Calculated properties

With HSE06 ΔSCF on r²SCAN+rVV10 geometries, we obtain for a surface O atom (bonded to 3 Al; accepting an H bond from O; 2.9 Å below the adsorbate-free surface's top heavy atom) beside intact adsorbed thiophene on amorphous Al2O3 with a surface OH density of 7.2 nm⁻² (coverage 0.90 per nm²) (remark: its lab check passed, but had no case like this; one small patch, and a learned potential made the glass; the surface is metastable, as it has a lower form; a bond of the surface opens) a binding energy Eb of the oxygen 1s level with respect to the vacuum level of the surface without adsorbates (calibrated to one measured line) of 535.85 eV and a ΔBE(O 1s) vs. the substrate peak of -0.14 eV.
With r²SCAN ΔSCF on r²SCAN+rVV10 geometries, we obtain for a surface O atom (bonded to H and 2 Hf; donating an H bond to O; 0.9 Å below the surface's top heavy atom; one of 4 alike) of aminated monoclinic HfO2(001), with 3.8 bridging NH2 and 3.8 bridging OH per nm² (remark: its lab check passed, but had no case like this; the surface is metastable, as it has a lower form) an O 1s core ionization energy (vacuum-level reference, calibrated using one measured peak) of 535.74 eV, a ΔBE(O 1s) vs. the substrate peak of 1.03 eV, an initial-state contribution to the O 1s core-level shift relative to the substrate peak of 0.24 eV and an O 1s XPS shift due to final-state effects, measured from the substrate's own peak of 0.79 eV.
With r²SCAN ΔSCF on r²SCAN+rVV10 geometries, we obtain for a surface O atom (bonded to H and Si, and to Nb of the adsorbate; donating an H bond to O; 0.2 Å below the adsorbate-free surface's top heavy atom) beside intact adsorbed NbCl5 on α-cristobalite SiO2(101) slab with single (Q3) silanols at a coverage of 4.9 nm⁻² (coverage 0.61 per nm²) (remark: its lab check passed, but had no case like this) a binding energy Eb of the oxygen 1s level with respect to the vacuum level of the surface without adsorbates (calibrated to one measured line) of 539.06 eV, a ΔBE(O 1s) vs. the substrate peak of 1.09 eV, an initial-state contribution to the O 1s core-level shift relative to the substrate peak of 1.26 eV and an O 1s XPS shift due to final-state effects, measured from the substrate's own peak of -0.17 eV.
With PBEsol ΔSCF on r²SCAN+rVV10 geometries, we obtain for a surface O atom (bonded to 2 Si of the adsorbate; 0.7 Å above the adsorbate-free surface's top heavy atom) beside reacted Si2H6 (split into H3OSi (with O from the slab, with no bond to the surface) and SiH3 (on O)) on bare amorphous InGaZnO4 (coverage 0.86 per nm²) (remark: its lab check passed, but had no case like this; one small patch, and a learned potential made the glass; other products may be lower) a binding energy Eb of the oxygen 1s level with respect to the vacuum level of the surface without adsorbates (calibrated to one measured line) of 537.54 eV and a ΔBE(O 1s) vs. the substrate peak of 1.46 eV.